Relaxed structures from a DFT study of interstitial P in BiSbTe3 (P2/m)

They can include metastable forms and reference structures, such as a clean host or a free molecule. Learned potentials proposed many of the starting structures, and made any amorphous part.

A periodic cell (Bi20PSb20Te60, atomic moments summing to 0.5 μB), relaxed in r2SCAN+rVV10:
101
Lattice="10.0357 4.3389 -10.3972 -2.5098 13.0166 10.3928 12.5419 4.3389 10.384" pbc="T T T"
Te 10.027 4.351 -10.37
Te 7.614 4.38 -6.671
Te 11.293 6.519 -6.674
P 9.313 7.295 -4.363
Te 13.851 6.511 -3.761
Te 10.363 9.418 -3.847
Te 6.209 6.39 -3.742
Te 9.917 4.136 -3.64
Sb 8.682 6.311 -2.082
Bi 4.961 4.252 -2.019
Sb 16.314 6.508 -2.025
Bi 12.684 8.704 -1.958
Sb 8.718 11.001 -1.888
Te 3.778 6.509 -0.056
Te 11.263 6.504 -0.053
Te 3.753 2.09 0.012
Te 7.539 8.67 -0.047
Te 15.109 8.673 0.017
Te 18.85 10.85 0.02
Te 11.293 10.856 0.021
Te 15.05 12.992 0.012
Te 7.492 13.076 0.024
Te 11.289 15.15 0.01
Te 7.458 4.202 0.072
Sb 13.792 6.498 1.948
Bi 2.532 8.72 1.904
Sb 6.293 10.813 1.945
Bi 2.55 4.332 1.958
Bi 10.013 4.323 1.998
Sb 6.296 6.487 1.975
Bi 10.015 8.665 2.001
Sb 13.803 10.841 2.013
Sb 21.368 10.869 1.971
Bi 17.548 13.027 2.02
Sb 6.269 15.203 2.046
Bi 10.059 17.322 2.04
Bi 17.58 8.676 2.055
Bi 10.017 13 2.051
Sb 13.79 15.174 2.05
Te 1.243 6.594 3.571
Te 5.072 8.667 3.638
Te 20.168 13.08 3.647
Te 5.086 4.349 3.682
Te 8.707 6.496 3.73
Te 16.227 6.497 3.73
Te 12.597 8.645 3.669
Te 8.682 10.814 3.737
Te 5.068 12.999 3.679
Te 12.584 12.964 3.721
Te 12.584 17.292 3.74
Te 16.242 10.846 3.756
Te 8.69 15.168 3.776
Te 16.245 15.18 3.775
Te 11.358 6.499 6.624
Te 3.832 10.817 6.619
Te 11.348 10.823 6.607
Te 3.814 15.129 6.638
Te 11.34 15.169 6.604
Te 18.921 15.204 6.623
Te 14.991 17.372 6.644
Te 7.473 4.347 6.694
Te 3.912 6.52 6.675
Te 14.965 8.639 6.679
Te 7.466 8.664 6.692
Te 7.428 12.96 6.697
Te 14.99 13.015 6.653
Te -0.079 8.761 6.75
Bi 10.044 13.007 8.326
Bi 17.572 13.031 8.333
Sb 13.789 15.192 8.339
Bi 17.568 17.391 8.306
Bi 10.055 4.343 8.362
Sb 6.309 6.527 8.419
Sb 13.769 6.492 8.39
Bi 2.538 8.69 8.38
Bi 10.056 8.675 8.353
Sb 6.251 10.808 8.403
Sb -1.27 10.909 8.416
Sb 13.788 10.855 8.355
Bi 2.518 12.974 8.352
Sb 6.224 15.054 8.443
Bi 10.056 17.339 8.368
Te 12.543 13.038 10.312
Te 16.331 15.235 10.294
Te 12.543 17.35 10.345
Te 12.553 8.681 10.363
Te 8.759 10.841 10.367
Te 4.975 12.93 10.447
Te 8.768 15.157 10.376
Te 16.303 19.533 10.368
Sb 11.3 10.882 12.302
Bi 7.51 13.005 12.431
Sb 3.784 15.179 12.398
Sb 11.305 15.191 12.364
Bi 15.046 17.363 12.403
Te 10.101 17.352 14.049
Te 10.123 13.025 14.054
Te 6.214 15.186 14.149
Te 13.741 15.175 14.094
Te 8.874 15.222 17.004
Te 12.48 17.35 17.075

A periodic cell (Bi20PSb20Te60, charge +3), relaxed in r2SCAN+rVV10:
101
Lattice="10.0357 4.3389 -10.3972 -2.5098 13.0166 10.3928 12.5419 4.3389 10.384" pbc="T T T"
Te 7.579 4.355 -6.757
Te 11.216 6.487 -6.766
Te 6.376 6.54 -3.815
Te 13.847 6.474 -3.696
Te 9.986 8.674 -3.726
Te 9.989 4.332 -3.624
Bi 5.028 4.404 -2.127
Sb 8.803 6.606 -2.062
Sb 16.233 6.493 -2.046
Bi 12.562 8.704 -2.036
Sb 8.745 10.897 -2.007
Te 3.763 2.233 -0.09
Te 7.505 4.343 0.041
Te 3.765 6.533 -0.024
Te 11.263 6.534 0.027
Te 7.534 8.704 -0.012
Te 15.045 8.665 -0.015
Te 11.288 10.848 -0.014
Te 7.544 13.027 -0.046
Te 15.031 13 -0.011
Bi 9.97 17.446 1.669
Sb 6.094 15.258 1.824
Sb 6.322 2.392 1.853
Sb 21.302 10.887 1.93
Bi 10.111 13.004 1.947
Sb 13.821 15.038 1.901
Bi 2.468 4.373 1.982
Sb 13.817 6.515 2.011
Sb 6.259 6.595 2.003
Bi 2.472 8.677 2.027
Bi 17.515 8.703 2.022
Sb 13.798 10.798 1.964
Bi 10.036 4.37 2.087
Bi 10.008 8.695 2.064
Sb 6.35 10.903 2.06
Bi 17.525 12.964 2.06
Te 5.065 4.396 3.637
Te 12.455 17.259 3.609
Te 1.167 6.511 3.738
Te 5.07 8.728 3.694
Te 12.597 8.69 3.699
Te 12.621 12.98 3.665
Te 20.133 13.015 3.662
Te 5.098 13.079 3.674
Te 16.194 15.157 3.742
Te 8.822 15.25 3.681
Te 8.69 6.545 3.776
Te 16.233 6.532 3.775
Te 16.213 10.847 3.768
Te 8.727 10.906 3.765
P 10.404 16.742 5.034
Te 7.405 4.329 6.641
Te 3.816 6.47 6.579
Te 11.325 6.529 6.564
Te 3.811 10.847 6.577
Te 11.321 10.87 6.646
Te 3.839 15.208 6.599
Te 18.892 15.188 6.596
Te -0.079 8.668 6.651
Te 7.428 8.675 6.671
Te 14.972 8.723 6.656
Te 7.418 13.009 6.707
Te 15 13.051 6.723
Te 11.371 15.157 6.74
Te 14.996 17.356 6.699
Bi 10.005 4.37 8.246
Sb 6.263 6.489 8.323
Sb 13.764 6.555 8.295
Bi 2.515 8.668 8.278
Bi 10.013 8.673 8.326
Sb -1.266 10.864 8.317
Bi 2.521 13.038 8.289
Bi 17.603 13.016 8.341
Bi 17.631 17.38 8.291
Sb 6.197 10.853 8.373
Sb 13.763 10.895 8.405
Sb 6.224 15.159 8.405
Bi 9.906 12.897 8.459
Sb 14.005 15.231 8.528
Bi 9.99 17.348 8.576
Te 12.467 4.356 10.287
Te 8.739 6.51 10.348
Te 12.518 8.693 10.347
Te 1.261 10.821 10.307
Te 8.737 10.834 10.368
Te 4.981 13.009 10.365
Te 12.525 13.032 10.392
Te 8.74 15.176 10.433
Te 16.32 15.205 10.351
Te 12.58 17.373 10.424
Te 16.328 19.527 10.421
Sb 11.295 10.865 12.358
Bi 7.439 13.001 12.447
Sb 11.268 15.173 12.419
Bi 15.004 17.346 12.498
Te 10.061 13.009 14.071
Te 6.143 15.211 14.126
Te 10.102 17.371 14.106
Te 13.707 15.168 14.172
Te 8.835 15.203 16.95
Te 12.471 17.376 17.028

A periodic cell (Bi20PSb20Te60, charge +2, atomic moments summing to 0.5 μB), relaxed in r2SCAN+rVV10:
101
Lattice="10.0357 4.3389 -10.3972 -2.5098 13.0166 10.3928 12.5419 4.3389 10.384" pbc="T T T"
Te 10.044 4.386 -10.329
Te 7.619 4.371 -6.652
Te 11.228 6.543 -6.591
Te 6.349 6.51 -3.751
Te 13.883 6.555 -3.773
Te 9.969 4.369 -3.698
Te 9.974 8.702 -3.667
Sb 16.339 6.552 -2.053
Bi 5.007 4.359 -2.036
Sb 8.783 6.536 -1.969
Bi 12.546 8.703 -2.019
Sb 8.781 10.861 -1.958
Te 3.768 2.188 0.037
Te 7.509 4.351 0.007
Te 3.763 6.515 0.01
Te 11.299 6.525 -0.01
Te 7.526 8.687 0.03
Te 15.075 8.717 0.04
Te 11.304 10.87 0.027
Te 11.306 15.212 0.048
Te 7.529 13.017 0.063
Sb 13.943 6.736 1.881
Bi 9.916 4.337 1.995
Sb 6.276 6.528 1.995
Bi 10.038 8.683 2.027
Sb 13.824 10.935 2.026
Sb 21.355 10.864 2.039
Sb 6.291 15.194 2.042
Sb 13.843 15.231 2.039
Bi 2.514 4.345 2.055
Bi 2.462 8.632 2.101
Bi 17.612 8.729 2.067
Sb 6.284 10.834 2.068
Bi 10.03 13.027 2.085
Bi 17.532 13.097 2.09
Bi 10.03 17.381 2.096
Te 5.089 4.362 3.713
Te 16.263 6.564 3.737
Te 5.065 8.681 3.727
Te 12.648 8.727 3.673
Te 5.077 13.032 3.722
Te 12.628 13.064 3.728
Te 20.144 13.059 3.706
Te 12.629 17.383 3.732
Te 1.158 6.504 3.785
Te 8.714 6.521 3.756
Te 8.72 10.843 3.788
Te 16.259 10.901 3.781
Te 8.719 15.202 3.802
Te 16.257 15.259 3.794
Te 3.815 6.545 6.637
Te 11.373 10.87 6.6
Te 3.814 15.204 6.624
Te 11.348 15.201 6.607
Te 7.494 4.402 6.705
Te 11.379 6.546 6.659
Te 7.473 8.719 6.683
Te 14.994 8.671 6.677
Te 3.816 10.874 6.659
Te 7.446 13.026 6.685
Te 15.005 13.02 6.68
Te 18.889 15.195 6.668
Te 15.014 17.371 6.713
Te -0.091 8.715 6.802
Sb 6.267 6.622 8.313
Sb 13.814 10.851 8.331
Bi 10.034 13.04 8.336
Sb 6.252 15.219 8.348
Bi 10.059 17.4 8.324
Sb 13.797 6.537 8.427
Bi 2.531 8.705 8.4
Bi 10.08 8.752 8.357
Sb 6.241 10.903 8.412
Bi 17.592 12.994 8.354
Bi 2.529 13.06 8.378
Sb 13.764 15.193 8.357
Bi 10 4.55 8.5
Bi 17.508 17.203 8.51
Sb -1.226 10.858 8.646
Te 12.565 13.011 10.349
Te 8.775 15.21 10.341
Te 12.58 17.411 10.34
Te 8.769 6.6 10.415
Te 5.031 8.709 10.411
Te 12.553 8.692 10.397
Te 8.781 10.876 10.389
Te 5.031 13.041 10.407
Te 16.288 15.17 10.394
Te 16.327 19.57 10.396
Sb 11.376 15.202 12.087
Sb 11.301 10.773 12.354
Bi 7.497 13.075 12.392
Sb 3.751 15.206 12.414
Bi 15.063 17.399 12.413
Te 10.15 13.108 13.998
Te 10.081 17.33 13.995
Te 13.705 15.223 14.069
Te 6.199 15.209 14.156
P 10.57 15.348 15.464
Te 8.773 15.244 17.213
Te 12.467 17.344 17.189

A periodic cell (Bi20PSb20Te60, charge -1), relaxed in r2SCAN+rVV10:
101
Lattice="10.0357 4.3389 -10.3972 -2.5098 13.0166 10.3928 12.5419 4.3389 10.384" pbc="T T T"
Te 7.576 4.291 -6.726
Te 11.218 6.418 -6.655
Te 13.874 6.548 -3.803
Te 9.951 4.352 -3.717
Te 6.301 6.513 -3.733
Te 9.94 8.687 -3.701
Bi 5 4.289 -2.067
Bi 12.556 8.703 -2.087
Sb 8.748 6.5 -2.027
Sb 16.281 6.504 -2.01
Sb 8.751 10.833 -1.954
Te 3.755 2.095 -0.071
Te 15.077 8.736 -0.077
Te 7.508 4.324 -0.025
Te 3.724 6.408 0.045
Te 11.291 6.527 -0.039
Te 7.515 8.643 0.025
Te 11.307 10.841 -0.008
Te 7.526 12.984 0.02
Te 11.314 15.154 -0.02
Te 7.559 17.28 -0.04
Sb 13.818 6.607 1.915
Sb 21.357 10.716 1.924
Bi 2.541 4.232 2.026
Bi 9.995 4.394 1.963
Sb 6.261 6.476 1.987
Bi 2.47 8.615 2.024
Bi 10.021 8.686 2.003
Bi 17.532 8.708 2.011
Sb 6.265 10.808 1.992
Sb 13.824 10.883 1.96
Bi 10.04 13.003 2.016
Bi 17.545 13.062 2
Sb 6.272 15.143 1.976
Sb 13.876 15.193 2.004
Bi 10.036 17.305 2
Te 20.183 12.846 3.573
Te 5.098 4.268 3.674
Te 1.23 6.355 3.687
Te 8.713 6.507 3.723
Te 16.218 6.52 3.726
Te 5.069 8.629 3.682
Te 12.619 8.696 3.651
Te 8.714 10.832 3.74
Te 16.247 10.877 3.735
Te 5.054 12.975 3.677
Te 12.627 13.008 3.671
Te 8.715 15.153 3.737
Te 16.257 15.224 3.731
Te 12.612 17.33 3.666
Te 3.838 6.522 6.606
Te 11.346 6.475 6.614
Te 3.861 10.824 6.625
Te 11.368 10.858 6.624
Te 3.817 15.164 6.613
Te 11.36 15.204 6.616
Te 7.5 4.404 6.679
Te -0.063 8.629 6.718
Te 7.496 8.706 6.67
Te 14.975 8.678 6.659
Te 7.467 13.033 6.682
Te 14.98 13.009 6.726
Te 15.002 17.354 6.707
Te 18.769 15.098 6.833
Sb 13.806 6.442 8.289
Bi 2.523 8.683 8.35
Bi 10.041 13.018 8.348
Bi 10.046 17.395 8.303
Bi 10.032 4.34 8.378
Sb 6.29 6.514 8.352
Bi 10.063 8.682 8.358
Sb -1.232 10.826 8.406
Sb 6.289 10.833 8.365
Sb 13.761 10.837 8.398
Bi 2.568 12.985 8.374
Sb 6.263 15.174 8.393
Sb 13.762 15.194 8.39
Bi 17.498 12.945 8.477
Bi 17.524 17.366 8.46
Te 12.617 8.502 10.273
Te 8.774 15.231 10.3
Te 12.579 17.46 10.272
Te 8.774 6.522 10.38
Te 5.034 8.696 10.379
Te 8.816 10.85 10.36
Te 5.07 13.011 10.376
Te 12.51 12.992 10.398
Te 16.261 15.142 10.436
Te 16.271 19.53 10.419
Sb 11.396 10.612 12.203
Sb 3.747 15.14 12.315
Sb 11.283 15.324 12.406
Bi 15 17.339 12.432
Bi 7.696 13.219 12.51
Te 10.122 17.525 13.993
P 9.653 14.271 14.066
Te 13.69 15.12 14.148
Te 6.093 15.242 14.074
Te 10.214 11.905 14.457
Te 12.525 17.253 17.046
Te 8.815 15.156 17.115

A periodic cell (Bi10PSb10Te30, charge -1), relaxed in r2SCAN+rVV10 with forces of up to 0.11 eV/Å left:
51
Lattice="-7.5259 8.6777 0.0044 5.0161 4.3389 10.3884 2.5098 8.6777 -10.3928" pbc="T T T"
Sb 1.25 10.597 -8.426
Bi -2.45 12.965 -8.408
Te -0.093 8.577 -6.767
P 3.094 9.743 -6.814
Te 0.184 12.905 -6.756
Te -3.799 15.071 -6.703
Te -1.27 15.151 -3.862
Te -1.223 6.515 -3.78
Te -1.214 10.833 -3.794
Te 2.337 8.689 -3.669
Te -5.169 13.045 -3.718
Te 2.267 13.101 -3.61
Bi -2.504 17.325 -2.158
Bi -2.529 8.674 -2.053
Bi -2.536 13.006 -2.109
Bi 4.998 13.003 -2.112
Sb 1.203 6.471 -1.951
Sb -6.32 10.805 -2.046
Sb 1.185 10.833 -1.943
Sb 1.204 15.22 -1.925
Te 3.781 10.874 -0.098
Te 3.661 15.144 -0.139
Te -3.714 15.294 -0.105
Te -0.009 4.287 0.028
Te -3.689 6.432 -0.048
Te -0.029 8.665 -0.011
Te -3.832 10.849 -0.014
Te -0.108 13.021 -0.038
Te 0.004 17.434 -0.016
Bi 2.579 4.519 1.928
Sb -1.269 6.458 1.943
Bi -5.105 8.609 1.947
Sb 6.274 10.787 1.939
Bi 2.413 12.994 1.936
Sb -1.199 15.237 1.95
Bi 2.496 8.766 1.967
Sb -1.31 10.842 1.958
Te -2.343 13.092 3.598
Te 1.257 6.641 3.68
Te -2.5 8.669 3.65
Te 5.082 8.66 3.662
Te 1.155 10.853 3.722
Te 1.224 15.171 3.718
Te 1.546 3.172 4.312
Te 3.798 6.491 6.539
Te -3.592 10.856 6.602
Te -0.094 8.605 6.661
Te -0.085 13.032 6.669
Bi 2.515 8.659 8.3
Sb -1.251 10.771 8.388
Te -2.534 12.932 10.269

A periodic cell (Bi20PSb20Te60, charge -1), relaxed in r2SCAN+rVV10:
101
Lattice="10.0357 4.3389 -10.3972 -2.5098 13.0166 10.3928 12.5419 4.3389 10.384" pbc="T T T"
Te 7.593 4.318 -6.716
Te 11.233 6.483 -6.646
Te 13.894 6.578 -3.796
Te 9.952 4.355 -3.703
Te 6.335 6.511 -3.747
Te 9.963 8.701 -3.711
Bi 12.561 8.707 -2.089
Bi 5.035 4.333 -2.028
Sb 8.779 6.499 -2.009
Sb 8.788 10.816 -1.967
Sb 16.263 6.556 -1.946
Te 11.328 6.574 -0.061
Te 3.778 2.163 0.013
Te 7.539 4.353 -0.015
Te 3.766 6.498 0.02
Te 7.539 8.671 0.016
Te 15.03 8.735 0.025
Te 11.34 10.851 0.025
Te 7.477 13.012 -0.037
Te 7.542 17.359 0.015
Bi 10.051 4.444 1.975
Sb 6.28 6.491 1.995
Sb 13.821 6.519 1.982
Bi 17.558 8.634 2.002
Bi 2.498 8.666 2.025
Bi 10.022 8.695 2.012
Sb 6.266 10.841 1.975
Sb 13.777 10.772 1.954
Sb 21.324 10.852 1.985
Bi 17.445 12.927 2.017
Bi 9.958 12.988 1.991
Sb 13.794 14.964 2.009
Sb 6.297 15.199 1.982
Bi 10.074 17.331 2.045
Bi 2.505 4.32 2.054
P 15.621 14.119 3.63
Te 5.1 4.309 3.682
Te 8.72 6.53 3.744
Te 16.245 6.489 3.738
Te 5.084 8.664 3.679
Te 12.604 8.666 3.694
Te 16.264 10.715 3.726
Te 8.689 10.837 3.742
Te 12.448 12.947 3.662
Te 5.083 13.007 3.674
Te 20.08 13.015 3.672
Te 8.718 15.173 3.747
Te 12.694 17.284 3.666
Te 1.189 6.492 3.756
Te 16.71 16.159 4.344
Te 3.858 6.539 6.595
Te 11.377 6.531 6.642
Te 3.829 10.859 6.635
Te 11.359 15.19 6.635
Te 7.485 4.323 6.679
Te -0.093 8.679 6.701
Te 7.49 8.688 6.7
Te 14.984 8.699 6.722
Te 11.359 10.856 6.669
Te 7.451 13.02 6.714
Te 3.831 15.188 6.652
Te 18.98 15.158 6.697
Te 14.963 13.027 6.761
Te 14.88 17.468 6.8
Bi 10.06 4.33 8.329
Bi 2.5 8.673 8.324
Bi 10.05 17.403 8.285
Bi 17.576 17.394 8.334
Sb 6.29 6.494 8.361
Sb 13.79 6.511 8.408
Bi 10.049 8.67 8.393
Sb -1.256 10.848 8.408
Sb 6.253 10.827 8.407
Sb 13.782 10.865 8.437
Bi 2.522 13.006 8.382
Bi 10.026 13.022 8.369
Bi 17.575 13.008 8.385
Sb 6.251 15.16 8.424
Sb 13.748 15.208 8.444
Te 8.806 6.446 10.339
Te 5.008 8.622 10.319
Te 1.171 10.828 10.315
Te 8.844 15.3 10.313
Te 16.32 19.508 10.348
Te 12.54 8.662 10.416
Te 8.761 10.841 10.407
Te 5.039 12.984 10.397
Te 12.533 13.014 10.399
Te 16.294 15.183 10.379
Te 12.54 17.414 10.377
Bi 7.634 13.185 12.324
Sb 11.291 10.83 12.386
Sb 3.801 15.147 12.374
Sb 11.36 15.236 12.373
Bi 15.051 17.357 12.397
Te 10.174 13.085 14.005
Te 13.755 15.192 14.134
Te 6.266 15.323 14.051
Te 10.105 17.368 14.063
Te 8.819 15.163 16.966
Te 12.477 17.371 17.102

A periodic cell (Bi10PSb10Te30, charge -1), relaxed in r2SCAN+rVV10 with forces of up to 0.17 eV/Å left:
51
Lattice="-7.5259 8.6777 0.0044 5.0161 4.3389 10.3884 2.5098 8.6777 -10.3928" pbc="T T T"
Sb 1.318 10.815 -8.418
Bi -2.5 13.019 -8.356
Te 0.111 8.649 -6.704
Te 0.105 12.95 -6.704
Te 3.726 10.836 -6.596
Te -3.799 15.181 -6.608
Te -1.2 10.802 -3.758
Te -1.202 15.179 -3.751
Te -1.291 19.505 -3.755
Te -1.188 6.474 -3.728
Te 2.429 8.673 -3.69
Te -5.086 12.943 -3.668
Te 2.434 13.002 -3.663
Sb 1.241 6.52 -1.962
Bi -2.53 8.658 -2.046
Sb 1.232 10.809 -1.972
Bi -2.492 12.982 -2.026
Bi 5.022 12.98 -1.963
Sb 1.225 15.117 -1.964
Bi -2.538 17.317 -2.006
Sb -6.193 10.861 -1.92
Te 0.031 8.559 -0.058
Te 0.026 4.292 -0.005
Te -3.807 6.515 0.029
Te -7.5 8.658 0.015
Te -3.722 10.844 0.044
Te 3.765 10.809 0.016
Te 0.024 12.989 -0.001
Te -3.726 15.095 -0.005
Te 3.772 15.182 0.033
Te 0.038 17.397 -0.034
Sb -1.259 6.369 1.919
Sb -1.138 15.276 1.946
Bi 2.581 8.606 1.991
Bi -5.015 8.682 2.037
Sb 6.332 10.896 1.97
Bi 2.53 12.994 2.007
Bi 2.459 4.369 2.051
Sb -1.143 10.65 2.098
Te -2.379 8.531 3.645
Te 1.136 6.514 3.734
Te 5.169 8.682 3.659
Te 1.362 10.728 3.689
Te 1.235 15.145 3.763
Te -2.713 13.674 3.939
P -1.753 11.479 4.447
Te -0.123 13.033 6.622
Te -0.071 8.663 6.71
Te 3.777 6.547 6.785
Sb -1.282 10.807 8.331
Bi 2.508 8.688 8.429

A periodic cell (Bi20PSb20Te60, charge +1), relaxed in r2SCAN+rVV10:
101
Lattice="10.0357 4.3389 -10.3972 -2.5098 13.0166 10.3928 12.5419 4.3389 10.384" pbc="T T T"
Te 7.515 4.321 -6.758
Te 10.847 5.851 -6.471
P 12.131 7.737 -5.598
Te 13.774 6.582 -3.894
Te 6.336 6.5 -3.726
Te 9.867 4.259 -3.562
Te 9.944 8.709 -3.629
Bi 5.034 4.34 -2.007
Bi 12.538 8.703 -1.979
Sb 8.751 10.877 -1.982
Sb 8.726 6.526 -1.927
Sb 16.451 6.534 -1.93
Te 7.535 4.33 0.041
Te 3.795 6.52 0.027
Te 11.288 6.517 0.001
Te 7.555 8.742 -0.017
Te 15.043 8.678 -0.023
Te 18.794 10.843 -0.004
Te 11.3 10.866 -0.016
Te 7.509 13.047 -0.012
Te 15.05 13.009 0.005
Te 11.297 15.145 -0.013
Te 7.523 17.342 -0.008
Te 3.778 2.169 0.052
Sb 21.197 10.872 1.824
Bi 10.082 17.283 1.947
Sb 13.801 6.506 1.993
Sb 6.376 6.587 1.972
Bi 2.537 8.718 2.002
Bi 10.055 8.7 2.029
Bi 17.485 8.658 2.031
Sb 13.817 10.842 1.987
Sb 6.287 10.871 1.997
Bi 10.027 12.971 2.022
Bi 17.535 13.02 2.021
Sb 13.802 15.165 1.999
Bi 10.042 4.35 2.051
Sb 6.324 15.169 2.051
Bi 2.726 4.361 2.276
Te 20.141 13.002 3.639
Te 5.34 4.44 3.686
Te 1.211 6.591 3.741
Te 5.109 8.699 3.681
Te 12.621 8.669 3.689
Te 16.238 10.834 3.75
Te 5.065 13.011 3.697
Te 12.587 12.971 3.695
Te 8.704 15.127 3.73
Te 12.598 17.328 3.689
Te 8.768 6.537 3.759
Te 16.224 6.487 3.756
Te 8.712 10.836 3.759
Te 16.226 15.174 3.759
Te 3.84 6.518 6.626
Te 3.852 10.879 6.647
Te 11.341 15.19 6.646
Te 18.902 15.181 6.621
Te 7.512 4.367 6.714
Te 11.406 6.551 6.651
Te -0.05 8.706 6.693
Te 7.505 8.699 6.737
Te 15.002 8.693 6.729
Te 11.381 10.847 6.659
Te 7.45 13.025 6.74
Te 14.987 13.024 6.716
Te 3.833 15.186 6.686
Te 15.01 17.378 6.708
Bi 10.114 4.367 8.323
Bi 2.533 8.688 8.321
Bi 17.62 17.344 8.315
Sb 6.23 6.522 8.351
Sb 13.815 6.517 8.431
Bi 10.117 8.692 8.422
Sb 6.272 10.83 8.402
Sb -1.247 10.854 8.39
Sb 13.809 10.865 8.415
Bi 2.522 13.025 8.404
Bi 10.053 13.002 8.36
Bi 17.57 13.004 8.375
Sb 13.789 15.209 8.405
Bi 9.986 17.32 8.364
Sb 6.226 15.147 8.491
Te 16.252 19.527 10.296
Te 8.793 10.848 10.409
Te 12.558 13.038 10.395
Te 8.808 15.207 10.386
Te 16.322 15.217 10.366
Te 12.54 17.368 10.378
Te 12.613 8.666 10.454
Te 5.001 12.967 10.468
Sb 11.334 10.847 12.358
Sb 3.839 15.161 12.372
Sb 11.325 15.194 12.398
Bi 15.018 17.35 12.413
Bi 7.533 12.994 12.457
Te 10.128 13.007 14.078
Te 13.753 15.196 14.142
Te 10.111 17.356 14.091
Te 6.241 15.174 14.154
Te 8.878 15.211 17.005
Te 12.505 17.387 17.113

A periodic cell (Bi20PSb20Te60, atomic moments summing to 0.6 μB), relaxed in r2SCAN+rVV10:
101
Lattice="10.0357 4.3389 -10.3972 -2.5098 13.0166 10.3928 12.5419 4.3389 10.384" pbc="T T T"
Te 7.582 4.295 -6.721
Te 11.224 6.486 -6.647
Te 6.375 6.472 -3.788
Te 13.864 6.515 -3.763
Te 9.984 4.346 -3.709
Te 9.977 8.679 -3.706
Bi 5.037 4.345 -2.04
Sb 8.791 6.499 -2.012
Sb 16.285 6.495 -2.011
Bi 12.551 8.677 -2.033
Sb 8.759 10.844 -2.025
Te 7.485 8.659 -0.052
Te 11.281 10.866 -0.05
Te 3.769 2.163 -0.009
Te 7.544 4.34 0.004
Te 3.798 6.486 -0.004
Te 11.319 6.506 0.021
Te 15.03 8.657 0.002
Te 18.792 10.819 0.015
Te 7.516 13.004 -0.033
Te 7.516 17.337 -0.002
Bi 9.9 8.692 1.913
Sb 13.854 10.982 1.872
Bi 2.498 4.323 2.023
Bi 10.008 4.335 2.018
Sb 13.874 6.288 2.026
Sb 6.288 6.488 2.003
Bi 2.519 8.637 2.03
Bi 17.542 8.63 1.989
Sb 6.265 10.836 1.951
Sb 21.333 10.816 1.982
Bi 10.006 13.039 1.982
Bi 17.549 13.001 2.047
Sb 6.279 15.175 1.971
Sb 13.814 15.239 1.954
Bi 10.017 17.352 2.008
Te 12.622 13.092 3.615
Te 5.083 4.322 3.689
Te 16.364 6.351 3.697
Te 8.723 6.53 3.746
Te 5.091 8.659 3.681
Te 16.219 10.792 3.71
Te 8.653 10.856 3.689
Te 5.092 12.969 3.663
Te 20.136 12.983 3.683
Te 8.707 15.174 3.73
Te 16.231 15.173 3.748
Te 12.603 17.351 3.671
Te 1.193 6.478 3.755
Te 12.214 9.399 3.827
P 13.356 7.317 4.307
Te 3.829 6.512 6.639
Te 3.834 10.868 6.614
Te 14.986 12.92 6.626
Te 3.843 15.19 6.63
Te 11.335 15.169 6.639
Te 18.876 15.173 6.583
Te 7.453 4.351 6.708
Te 11.311 6.518 6.678
Te -0.068 8.687 6.689
Te 7.472 8.688 6.715
Te 14.998 8.674 6.712
Te 7.497 13.051 6.706
Te 14.975 17.366 6.669
Te 11.306 10.917 6.792
Bi 2.514 8.691 8.337
Sb 6.27 10.879 8.341
Bi 2.52 13.029 8.34
Bi 17.534 12.976 8.254
Bi 10.056 17.349 8.345
Bi 17.559 17.327 8.323
Bi 10.011 4.336 8.379
Sb 6.235 6.486 8.416
Sb 13.779 6.52 8.395
Bi 10.008 8.677 8.422
Sb -1.278 10.854 8.38
Sb 13.817 10.868 8.423
Sb 6.261 15.199 8.383
Sb 13.779 15.192 8.357
Bi 10.036 13.053 8.456
Te 16.323 15.107 10.308
Te 12.604 17.219 10.27
Te 5.045 8.728 10.354
Te 12.544 8.653 10.401
Te 8.758 10.848 10.424
Te 1.257 10.855 10.374
Te 5.028 13.049 10.364
Te 12.583 12.965 10.366
Te 8.756 15.22 10.424
Te 16.303 19.477 10.367
Sb 11.311 15.057 12.344
Bi 15.104 17.252 12.344
Sb 11.302 10.806 12.375
Bi 7.495 13.022 12.419
Sb 3.774 15.189 12.37
Te 10.138 17.163 14.028
Te 10.092 12.973 14.068
Te 13.743 15.129 14.115
Te 6.189 15.192 14.147
Te 8.828 15.196 17.033
Te 12.472 17.367 17.083
